AgH2SO5 [P-1] by PBE0 → calculated energy gap between occupied and unoccupied states 0.598 eV
RuAl2 [Fddd], Y substituting for Ru, 1 in 8 by DFT-HSE06 → calculated energy gap between occupied and unoccupied states 0.000 eV
α-TeO2 [P41212], H substituting for O, 1 in 16 by DD-r²SCANH → calculated energy gap between occupied and unoccupied states 1.933 eV, net spin magnetisation per cell 1 Bohr magnetons, maximum local spin moment 0.471 Bohr magnetons
monoclinic Ga6InAs6Sb [Cm], neutral In on the Ga site (site 1 of 6), 42-atom cell by HSEsol (remark: doubtful: the k-mesh, or the interpolation on it, may be too coarse) → calculated energy gap between occupied and unoccupied states 0.041 eV
alpha-cristobalite SiO2 [P41212], Pb substituting for Si, 1 in 8 by PBE0 → calculated energy gap between occupied and unoccupied states 5.093 eV
trigonal SnGe8Si3 [P3m1] by WC → calculated energy gap between occupied and unoccupied states 0.000 eV
hexagonal TlYSeTe [P-6m2], neutral Se vacancy, 32-atom cell by GW (G₀W₀@r²SCAN) → calculated energy gap between occupied and unoccupied states 0.815 eV
rhombohedral Al3Ga4P3Sb4 [R3m] by DFT-PBEsol → calculated energy gap between occupied and unoccupied states 0.000 eV